Computed values

polar Pca2₁ Hf0.5Zr0.5O2 with cation-site Y and anion-site H fractions of 6.25% and 3.12% respectively (fully relaxed (zero stress), one Hf15Zr15Y2O62H2 SQS realization, single ferroelectric domain, Voigt axes 1 ∥ long lattice vector and 3 ∥ P counted from fluorite) was studied in LDA (remark: not checked against measurements), where its C11 equals 397 GPa, its C22 equals 394 GPa, its C33 equals 380 GPa, its C23 equals 135 GPa, its C13 equals 130 GPa and its C12 equals 164 GPa. Within RPBE//r2SCAN+rVV10, the ligand transfer Cl* + H(Me2amd) → Me2amd* + HCl (Me2amd = N,N'-dimethylacetamidinate), which hands Me2amd to a top Hf atom (originally bonded to 4 O and 3 Cl) on chlorinated (-111)-oriented slab of monoclinic HfO2 with 9.2 × 10¹⁴ chlorine atoms per cm² (1.31 nm^2 surface supercell) (remark: r2SCAN+rVV10 missed its lab check on barriers; a lower path may exist; a surface atom is also pulled from its site; includes a rearrangement after desorption; includes the strain of a crowded layer; the saddle may be that of another motion) is found to have a maximum energy climb along the path through desorption, from any state to a later one of 2.32 eV. An In atom (bonded to 5 O; to 6 O without the defect; 2.35 Å from the defect) at an O vacancy (charge +2; the missing O was bonded to 3 In; nearest metals In at 2.3 Å, In at 2.4 Å, In at 2.5 Å, Zn at 3.2 Å and In at 3.4 Å) in amorphous phase of In-Ga-Zn-O with 2:1:2 cation stoichiometry was studied in r2SCAN (remark: not checked against measurements; a learned potential made the glass; includes a lasting rearrangement of the glass; without the cell's charged background, about 0.2 eV higher per unit of positive charge; with the core hole its sign may differ), where its initial-state ΔBE(In 1s) vs. the In mean in the defect-free film equals 0.58 eV and its In 1s binding energy shift in the initial-state approximation, relative to the same atom without the defect equals 0.30 eV. the gas-phase protolysis MoHCp(CO)3 + HI → MoCpI(CO)3 + H2 was studied in ωB97M-V//ωB97X-D3(BJ) (remark: this method missed its lab check on transition metals' reaction enthalpies), where its ΔH of reaction at 298 K equals -62.7 kJ/mol, its free enthalpy of reaction ΔrG at 100 °C and 1 bar equals -50.1 kJ/mol, its free enthalpy of reaction ΔrG at 200 °C and 1 bar equals -46.8 kJ/mol, its free enthalpy of reaction ΔrG at 300 °C and 1 bar equals -43.6 kJ/mol and its free enthalpy of reaction ΔrG at 400 °C and 1 bar equals -40.5 kJ/mol. Within r2SCAN, an O atom (neighbours Ga at 2.03 Å (which has 5 O), In at 2.11 Å (5 O), In at 2.14 Å (5 O), In at 2.24 Å (4 O); 2.49 Å from the defect) at an O vacancy holding one H (charge +1; as H on metal; the missing O was bonded to 3 In; nearest metals In at 1.9 Å, In at 2.1 Å, In at 2.3 Å, In at 3.1 Å and Ga at 3.3 Å) in amorphous In-Ga-Zn oxide (In:Ga:Zn = 2:1:1) (remark: not checked against measurements; a learned potential made the glass; without the cell's charged background, about 0.2 eV higher per unit of positive charge; with the core hole its sign may differ) is found to have an initial-state ΔBE(O 1s) vs. the O mean in the defect-free film of 0.42 eV and an O 1s binding energy shift in the initial-state approximation, relative to the same atom without the defect of 0.73 eV. The band of the symmetric Rh-F stretch of F bonded to three Rh (one mode per cell) at the reacting site before the step F* + BF2* → BF3 (earlier: BF3 dissociates at its bond to F) on bare Rh(111) surface (supercell cross-section 1.0 nm²) was studied in PBEsol, where its bond length averaged over the stretching bonds equals 2.208 angstrom. the gas-phase ion-pair formation e⁻ + SbMe2(NEtMe) → SbMe(NEtMe)⁺ + CH3⁻ + e⁻ was studied in PBE0-D3(BJ)//ωB97X-D3(BJ) (remark: not checked against measurements), where its Eth (thermochemical, 0 K) equals 8.74 eV. Within RPBE, hafnium diffusing along a symmetric Σ3 (111)[1-10] tilt boundary in FCC copper (remark: the same calculation in r2SCAN missed its lab check) is found to have an energy of Hf in the substitutional position above its ground-state configuration there of 0.00 eV and a ΔE(Hf_Cu–V_Cu) vs. the lowest-energy Hf configuration there of 0.84 eV. wurtzite Al0.67Sc0.33N with Mg on 8.33% of the cation sites and Si on 8.33% of the cation sites (stress-free, one quasi-random Al24Sc16Si4Mg4N48 cell, lowest unconstrained path found for polarization reversal in 48 formula units) was studied in HSE06 on r2SCAN+rVV10 geometries (remark: not checked against measurements), where its polarization reversal barrier equals 54.9 meV per formula unit. The complex formed by substitutional niobium on the zirconium site and hydrogen at an interstitial site in monoclinic ZrO2 (charge -1, spin 1/2, about C1 symmetry, nucleus: Zr with 7 O at 2.07 to 2.27 Å, 3.53 Å from the atom with the most spin) was studied in HSE06 (remark: hardly checked against measurements for such a metal; the isotropic part is numerically unsure by about 3 MHz; the isotropic part lacks core polarization), where its ⁹¹Zr isotropic hyperfine coupling constant equals -4.63 MHz. the gas-phase dissociation VO(OEt)3 → V(OEt)3 + O was studied in ωB97M-V//ωB97X-D3(BJ) (remark: not checked against measurements), where its bond strength (BDE, 0 K) equals 5.81 eV. The reaction H2 → H* + H* (dissociative adsorption) on bare α-quartz SiO2(0001), closed by siloxane bridges (1.44 nm² cell) was studied in RPBE//r2SCAN+rVV10 (remark: not checked against measurements), where its E_ads before reaction (negative = bound) equals 0.01 eV and its energy of reaction from the separated reactants to the product, minimized over the sites tried equals 0.34 eV. Ba on Mg's site in MgZn7Se8 [F-43m] (an ordered alloy) was studied in r2SCAN, where its barium Bader net charge at a total defect charge of 0 equals 1.40 e. the aqueous conversion of [As(H2SiO4)(OH)2]⁻ (trigonal pyramidal, singlet, ligand bound by 1 O, protonated at O ×2) to [AsO(H3SiO4)(OH)]⁻ (trigonal pyramidal, singlet, ligand bound by 1 O, protonated at O ×3) (balanced by liquid water; ligand, in any protonation state: silicate) was studied in PBE0-D3(BJ)/SMD//B3LYP-D4 with no outer waters (remark: not checked against measurements), where its ΔG° at 25 °C equals -3.6 kJ/mol. Within harmonic transition-state theory on rev-vdW-DF2, the reaction N2H4* → NH2NH* + H* on Ir(211) precovered with 1.6 (EtCp) per nm² (1.82 nm² cell) (remark: this method missed its lab check on clean surfaces' barriers) is found to have a log₁₀ of the forward rate constant kf (s⁻¹) at 200 °C of 8.7, a log₁₀ of the forward rate constant kf (s⁻¹) at 300 °C of 9.4, a log₁₀ of the forward rate constant kf (s⁻¹) at 400 °C of 9.9 and a log10 of the reverse reaction rate per site in s⁻¹ at unit coverages and 300 °C of 1.8. An O atom (bonded to 4 In at 2.08 to 2.24 Å) in indium gallium oxide (amorphous, 2 In per 1 Ga) (no defects, quench #3) was studied in r2SCAN with semicore states (remark: such values missed their lab check; a learned potential made the glass), where its ¹⁷O quadrupolar coupling constant C_Q equals 2.32 MHz. A surface Co atom (bonded to 9 Co, and to C and Al of the adsorbate; 0.1 Å above the adsorbate-free surface's top heavy atom) beside the adsorbed product of the step AlMe* → Al* + Me* (earlier: AlMe3 monomer dissociates at its bond to Me, then the fragment gives Me to the face) on pristine Co(0001) (adsorbate coverage of 1.19 per nm²) was studied in r2SCAN ΔSCF on r2SCAN+rVV10 geometries (remark: its lab check passed, but had no case like this; its calibration, in a metal, may not carry over; the product may have lower forms; about the mean of a spin-split line), where its Co 2p3/2 core-level binding energy relative to EF (calibrated against one experimental peak) equals 778.31 eV. Within harmonic transition-state theory on r2SCAN+rVV10//rev-vdW-DF2, Zn–F bond cleavage in adsorbed ZnF on Pt(111), leaving Zn* and F* (remark: the same calculation in rev-vdW-DF2 missed its lab check on barriers) is found to have a log₁₀ of the forward rate constant kf (s⁻¹) at 200 °C of -2.4, a log₁₀ of the forward rate constant kf (s⁻¹) at 300 °C of 0.1, a log₁₀ of the forward rate constant kf (s⁻¹) at 400 °C of 1.8 and a log10 of the reverse reaction rate per site in s⁻¹ at unit coverages and 300 °C of 11.2. An ordered monolayer of the sulfonic acid C18H38O3S (R-SO3H → RSO3* + ½ H2, R = octadecyl) on pristine Ta(110) (surface density 4.35 molecules per nm², 1 in each cell) was studied in rev-vdW-DF2 (remark: not checked against measurements), where its grafting energy per molecule from the vapour onto the ungrafted surface (favourable when negative) equals -3.91 eV, its reaction energy per unit area relative to the uncoated surface and gas-phase molecules (negative = favorable) equals -17.0 eV/nm² and its work function of the bare surface equals 5.04 eV. Within transition-state theory on r2SCAN+rVV10, the reaction Si-Si + HCl → Si-Cl + H-Si of one molecule with one Si-Si bond in a-SiOₓ (x = 1.5, Si44O66 model) (one 2.42 Å Si–Si bond chosen for a low-energy product, attacked Si bonded to 2 O and 2 Si, leaving Si bonded to 2 O and 2 Si at 102°, 111° and 117° to the bond) (remark: not checked against measurements; the glass is a bond-switching model; other bonds change too; may be several orders of magnitude too high; the highest of 3 saddles; no tunnelling or back reaction) is found to have a log₁₀ of the elementary-step rate constant in s⁻¹ once the molecule has reached the bond, at 25 °C of -16.2 and a log10 of the reaction rate per bond in s⁻¹ at 25 °C, in equilibrium with the gas at 1 bar of -20.2. An O atom (bonded to 2 In and 1 Ga; 2.64 Å from the defect) at an O vacancy holding two H (charge +2; as one H on metal and a hydroxyl; the missing O was bonded to 3 In and 1 Ga; nearest metals Ga at 2.0 Å, In at 2.1 Å, In at 2.2 Å, In at 2.4 Å and In at 3.6 Å) in amorphous In-Ga oxide (In:Ga = 3:1) was studied in r2SCAN (remark: not checked against measurements; a learned potential made the glass; without the cell's charged background, about 0.2 eV higher per unit of positive charge; with the core hole its sign may differ), where its initial-state ΔBE(O 1s) vs. the O mean in the defect-free film equals -0.11 eV and its O 1s binding energy shift in the initial-state approximation, relative to the same atom without the defect equals 0.34 eV. Within PBEsol on HSE06 geometries, Fe on Ga's site next to Sc on Ga's site in wurtzite GaN [P63mc] (charge +1, spin 2, about C1 symmetry, nucleus: Ga with 4 N at 1.93 to 2.00 Å, 3.18 Å from the atom with the most spin) is found to have a ⁶⁹Ga quadrupole coupling constant of 18.2 MHz and a net spin within the atom's Voronoi cell of 0.014 electrons. An H atom (of a hydroxyl; nearest O at 0.964 and 2.70 Å; its O has Ga at 1.98 Å (which has 6 O), In at 2.23 Å (7 O)) at interstitial H (charge -1; as a hydroxyl; nearest metals Ga at 2.6 Å, In at 2.7 Å, Ga at 2.8 Å, Ga at 3.1 Å and Ga at 3.2 Å) in indium gallium oxide (amorphous, 1 In per 5 Ga) was studied in LAK on r2SCAN geometries (remark: such values missed their lab check, which had only other elements; a learned potential made the glass; metals trap two of the electrons, and in HSE06 such forms are almost never as stable as charge +1; includes a lasting rearrangement of the glass), where its ²H quadrupolar coupling constant (C_Q) equals 0.310 MHz and its electric field gradient asymmetry parameter equals 0.05. The bound Ar–vacancy pair, with the vacancy on the Si site, in Ti5Si3 [#193] was studied in RPBE on rescaled r2SCAN geometries (remark: not checked against measurements), where its log10 of the vacancy concentration per host atom required to trap 50% of the Ar at 100 °C equals -13.3, its log10 of the vacancy concentration per host atom required to trap 50% of the Ar at 400 °C equals -8.1 and its log10 of the vacancy concentration per host atom required to trap 50% of the Ar at 800 °C equals -5.6. Within r2SCAN with HSE06 band edges + a polaron self-interaction correction, Li on Dy's site in Dy2O3 [Ia-3] (on the 8a site with 6 O neighbours at a mean 2.28 Å, in the growth that favours it most, with chemical potentials relative to the elements of -2.46 eV for Li and -7.83 eV for Dy) (remark: the guest's 4f shell is frozen; not checked against measurements) is found to have an E_f(q = -1, EF = E_VBM) of 5.01 eV. CH3CH(CH3)OH* → CH3CH(CH2)OH* + H* on Mo(110) precovered with 10.7 CO/nm² (cell cross-section 1.12 nm^2) was studied in harmonic transition-state theory on optB88-vdW//rev-vdW-DF2 (remark: the same calculation in rev-vdW-DF2 missed its lab check on clean surfaces' barriers; may be too fast, as any rise to the separated fragments isn't counted), where its log₁₀ of the forward rate constant kf (s⁻¹) at 200 °C equals -1.7, its log₁₀ of the forward rate constant kf (s⁻¹) at 300 °C equals 0.3, its log₁₀ of the forward rate constant kf (s⁻¹) at 400 °C equals 1.7 and its log10 of the reactive sticking probability at 300 °C, assuming no blocking by the layer equals -12.6. Within r2SCAN ΔSCF on r2SCAN+rVV10 geometries, a surface Mg atom (bonded to 5 O, and to F of the adsorbate; 1.1 Å below the adsorbate-free surface's top heavy atom; Mg-O 2.01 to 2.12 Å, Mg-adsorbate F 1.98 Å; one of 2 alike) beside reacted WF6 (split into F5OW (with O from the slab, with no bond to the surface) and F (on Mg)) on hydroxylated MgO(111), with 13.1 bridging OH per nm² (coverage 1.09 per nm²) (remark: its lab check passed, but had no case like this; its calibration, in a metal, may not carry over; other products may be lower) is found to have an EB(Mg 2p3/2) (adsorbate-free surface E_vac = 0, calibrated to one experimental line) of 51.57 eV. the prereaction complex for gas-phase formation of Hf(OOH)F3 and HF from HfF4 and H2O2 by protonolysis (S = 0) was studied in PBE0-D3(BJ)//ωB97X-D3(BJ) (remark: not checked against measurements), where its enthalpy at 298 K with respect to the infinitely separated reactants equals -66.4 kJ/mol. Ru on In's site in InAl3As4 [P-43m] (an ordered alloy) was studied in DD-RSH-CAM, where its q_max (stable charge states) equals 1 e and its minimum stable charge state equals -2 e. Within HSE06, H_i in the interfacial region of Si3N4 on Si(111) (interface 1, 2.4 Å deep in Si, 1 bonded Si neighbours when charged +1, 1 when charged -1) (remark: one site in one model; one charge is only metastable; this method missed its lab check) is found to have a thermodynamic charge-state transition energy (+1/0) from the top of the silicon valence band of 1.67 eV, a (+1/0) charge transition level below the CBM of Si of -0.54 eV, a +1/0 trap level above the valence band edge of amorphous Si3N4 of 3.14 eV, a CTL (+1/0) depth below the a-Si3N4 CBM of 1.30 eV, a thermodynamic charge-state transition energy (+1/-1) from the top of the silicon valence band of 1.29 eV and a (+1/-1) charge transition level below the CBM of Si of -0.17 eV. An O atom (bonded to 2 In, 1 Ga and 1 Zn at 1.88 to 2.26 Å) in amorphous phase of In-Ga-Zn-O with 2:1:3 cation stoichiometry (no defects, quench #5) was studied in LAK on r2SCAN geometries (remark: such values missed their lab check; a learned potential made the glass; the sign means little, as η is near 1), where its ¹⁷O quadrupolar coupling constant C_Q equals 1.76 MHz. a wurtzite Al0.67Sc0.33N(0001) film sandwiched between two Pt(111) electrodes under short-circuit boundary conditions (8 cation planes thick, ordered alloy with zigzag chains of the rarer cation, fcc Pt strained to fit the film, abrupt single-domain model, polarized from bottom to top, with one added N atom in the layer of cation plane 6 from the bottom, one per 55 Å², neutral cell) was studied in RPBE on r2SCAN+rVV10 geometries (remark: not checked against measurements), where its incorporation energy of the added N relative to N2 at 0 K, uncorrected equals 3.48 eV.